Calculated properties

substitutional aluminum at the Hf site in the 180° polarization domain wall lying on (010) in Pca2_1 HfO2, same tetragonal pattern either side, aligned polar layers, biaxial strain of -2% across the polar axis, charge state -1, defect position (0, 0, 0) relative to the non-polar parent cell, one defect per 52 Å² of wall / LDA on r²SCAN+rVV10 geometries (remark: not checked against measurements; the wall slides freely from some places; the wall is held partway through a step, so it depends on the defects' spacing; uncorrected for its images' field, which can attract the wall) / defect binding energy at the domain wall, where positive values favour binding: 0.309 eV
Zn substituting for Ga at the 180° domain wall on (21-30) in wurtzite GaN, IDB* structure, kink-kink separation 2.5 cells, kink-mediated wall motion using the existing kinks, defect charge state q = -1, areal density 1/(87 Å²) on the wall / LDA on r²SCAN+rVV10 geometries (remark: not checked against measurements; uncorrected for its images' field, which can attract the wall) / defect binding energy at the domain wall, where positive values favour binding: 0.046 eV / abs(ΔE) between the two domains: 0.000 eV